Calculated properties

Calculations on inverse spinel NiFe2O4 in Imma (gap: own, wavelength: 450, period: 100, width: 30, height: 150) with Meep, on r2SCAN+U yield an extinction ratio of the wire-grid polariser at a wavelength of 450 nm of 3.9 dB and a WGP transmittance at 450 nm of 92 %.